Simulation summary

| compound | symmetry | case | theory | remark | result |
|---|---|---|---|---|---|
| grain-boundary diffusion of W along the Σ11 (113)[1-10] symmetric tilt boundary of fcc Ir | - | - | DFT-r2SCAN | this method missed its lab check | relative energy of substitutional W, referenced to the most stable W state there 0.00 eV; energy of the W–vacancy complex on Ir sites above the most stable W configuration there 1.46 eV |
| C diffusion along the Σ3 (112)[1-10] symmetric tilt grain boundary in fcc Rh | - | - | RPBE | the same calculation in r2SCAN missed its lab check | Em(C_i) along [1-10] 0.43 eV; Em(C_i) along [11-1] 1.65 eV |
| amorphous gallium zinc oxide with an atomic Ga:Zn ratio of 1:2 | - | O atom (neighbours Ga at 1.96 Å (which has 4 O), Zn at 2.02 Å (4 O), Ga at 2.07 Å (4 O), Zn at 2.10 Å (4 O); 2.48 Å from the defect) at an O vacancy (charge +2; the missing O was bonded to 1 Ga and 3 Zn; nearest metals Ga at 2.1 Å, Zn at 2.3 Å, Zn at 2.4 Å, Zn at 2.5 Å and Zn at 3.2 Å), 1 eV broadening, energy scale calibrated to ZnO's measured peak | r2SCAN with a full core hole | such values missed their lab check; a learned potential made the glass | oxygen K-edge XAS onset (0.25 Mb cross-section threshold) 532.40 eV; O K-edge XAS centroid (528–548 eV) 538.31 eV; photon energy of the 1st of 3 absorption maxima at the oxygen K edge 534.4 eV; energy of the 2nd of 3 maxima in the oxygen K-edge X-ray absorption spectrum 536.2 eV; hν at O K-edge XAS peak 3 of 3 543.7 eV |
| van der Waals heterostructure of monolayer PtSe2 on polar monolayer In2Te3 (α-In2Se3 structure) | - | 2×2 on √3×√3 cells, rotated by 30°, the polar layer strained to fit, the polar layer's dipole away from PtSe2, which lies on its sixfold side | r2SCAN+rVV10 | not checked against measurements | valence band maximum relative to the vacuum above (at 0.40 of the way from Γ to K in the supercell's folded zone) -5.776 eV; share of the VBM partial charge density in layer 1 from the bottom 100 %; share of the VBM partial charge density in layer 2 from the bottom 0.00 %; conduction band edge at M in the supercell's folded zone, relative to the vacuum above -4.913 eV; projected weight of the lowest-energy conduction band state on layer 1 from the bottom 90 %; projected weight of the lowest-energy conduction band state on layer 2 from the bottom 10 % |
| Hf0.5Zr0.5O2 with the monoclinic P21/c structure and 6.25% cationic substitution by Sn | - | clamped to the polar phase's (111) plane at -2% biaxial strain, in its own lowest orientation, one quasi-random Hf15Zr15Sn2O64 cell | r2SCAN+rVV10 | the monoclinic phase is strongly distorted | ECN(O) 3.2; mean bond distance of O to its bonded neighbours 2.116 Å |
| niobium disilicide | P6_222 | substitutional Ni on the Si site, rich limits set by the pure elements or spontaneous vacancies, ignoring other compounds | PBEsol on r2SCAN geometries | not checked against measurements | dissolution energy of Ni from bulk Ni (Nb-rich) 0.09 eV; dissolution energy of Ni from bulk Ni (Si-rich) 1.08 eV |
| TiB2 | P6/mmm | Bi migration by the vacancy mechanism, on Ti's site, paired with a vacancy of Ti | PBEsol on r2SCAN geometries | not checked against measurements; may not be converged with the cell's size | solute–vacancy binding energy (positive = attractive) 0.83 eV |
| amorphous indium zinc oxide with an atomic In:Zn ratio of 5:1 | - | O atom (neighbours In at 2.17 Å (which has 4 O), In at 2.18 Å (5 O), In at 2.19 Å (6 O), In at 2.33 Å (6 O); 3.61 Å from the defect) at an O vacancy holding two H (charge 0; as two H on metals; the missing O was bonded to 2 In and 1 Zn; nearest metals Zn at 1.9 Å, In at 2.2 Å, In at 2.4 Å, Zn at 3.2 Å and In at 3.4 Å) | LAK on r2SCAN geometries | such values missed their lab check; a learned potential made the glass; the structure isn't a minimum in HSE06 | NQCC C_Q for ¹⁷O 2.13 MHz; EFG asymmetry parameter η 0.70 |